Calculated properties

Crystal  Space group  Theory  Bulk modulus [GPa]  measured
1T-tantalum diselenide  -  r2SCAN+D4  39  TaSe2 (phase not stated): bulk modulus = 44 GPa
TmAgTe2  P-42_1m, tetragonal  r2SCAN  48  -
Sc6CoRu5  Immm, orthorhombic  r2SCAN  137  -
Ac2HgS4  C2/m, monoclinic  r2SCAN  43  -